Calculated properties

Rb2Y2NpS6 in C2/m | r²SCAN+rVV10 | m_e*[010] 2.1 m_0 | m_e*[100] 5.6 m_0
Ag3RhF6 in P21/c | r²SCAN | Rh–F nearest-neighbor distance 1.99 Å | Ag–F nearest-neighbor distance 2.39 Å
Al5 Mg1 S8 in F-43m | r²SCAN | Al–S nearest-neighbor distance 2.32 Å | Mg–S nearest-neighbor distance 2.38 Å
antimony oxybromide in C2/m | r²SCAN+rVV10 | cell volume per atom 24 Å³ per atom
Br5 In2 Rb1 Sn1 in Cmc21 | r²SCAN+rVV10 | EFG V_zz (Rb) 5.84 ×10²¹ V/m² | (V_xx − V_yy)/V_zz at the Rb site 0.88 | Rb quadrupolar coupling constant C_Q (absolute value) 18.9 MHz | Rb NQR frequency ν_NQR (highest line) 10.6 MHz | EFG V_zz (Sn) 1.68 ×10²¹ V/m² | (V_xx − V_yy)/V_zz at the Sn site 0.92
As1 Ca1 S1 Y1 in R3m | r²SCAN | Bader volume averaged over Ca sites 13.8 Å^3 | Bader volume averaged over Y sites 15.3 Å^3 | Bader volume averaged over As sites 35.8 Å^3 | Bader volume averaged over S sites 32.2 Å^3
CuAg2ZnGa in Imm2 | r²SCAN | volume-normalised absorption cross-section of a small spherical particle in water over 400–700 nm 15 μm²/μm³ | volume-normalised absorption cross-section of a small spherical particle in water over 700–1350 nm 3.2 μm²/μm³
Ba2P2TeO9 in P-1 | GW (G₀W₀@r²SCAN) | computed bandgap 6.3 eV